Calculated properties

Within WC, the (0001) face of hexagonal Li3Ag (P6_3/mmc) (thickness t = 11.6 Å) is found to have a surface energy γ of 0.80 J m-2. The (001) surface of NaSi2 (P4132) (8.0 Å film) was studied in GGA-PBE (remark: doubtful: it includes the strain energy of another functional's geometry), where its surface energy γ equals 0.48 J m-2. A neutral tellurium antisite on the zinc site in triclinic Hg3ZnSe2Te2 (P1) (32-atom supercell, elemental reference states) was studied in GGA-PBEsol, where its E_form equals 2.02 eV. Within HSE06@PBE, monoclinic Al6Ga2PAs7 (Cm) is found to have a calculated band gap of 2.13 eV. monoclinic K4AgAuSb2 (C2/m) was studied in PET-MAD-S 1.6 (machine-learned potential), where its cell volume per atom equals 34.0 A^3/atom. CsSi (I41/acd) was studied in HSE, where its calculated maximum bandgap in the neighbourhood of the Fermi energy equals 1.645 eV and its calculated highest occupied to lowest unoccupied eigenvalue gap equals 1.645 eV. monoclinic Sn3SiGe2O12 (P2) was studied in SevenNet-0 (machine-learned potential), where its cell volume per atom equals 16.9 A^3/atom. Within PBE0@PBE, the (101) face of tetragonal Ca4SiGe (P4/mmm) (thickness t = 8.2 Å) is found to have a calculated smallest valence-to-conduction band gap at the same k-point of 2.026 eV. Within GGA-PBEsol, orthorhombic Ti2IrCo2Al (Amm2) is found to have a lattice parameter along the a axis of 3.860 angstrom, a cell length b of 3.763 angstrom, a c-axis lattice parameter of 10.84 angstrom, a theoretical density of 9.130 g cm⁻³, a mean distance to the closest neighbouring atom of 2.522 angstrom and a shortest nearest-neighbor distance of 2.491 angstrom. Within r²SCAN, hexagonal TaNb5N6 (P-62m) is found to have a formation energy from the elements of -1.34 eV/atom. Within GGA-PBE, the (11-20) face of trigonal ZrWC (P3m1) (thickness t = 6.3 Å) is found to have a surface energy γ of 2.64 J m-2. Within GGA-PBE, a neutral nitrogen self-interstitial in trigonal InAlN2 (P3m1) (36-atom supercell) is found to have a displacement d_max of the most displaced host atom of 0.685 angstrom.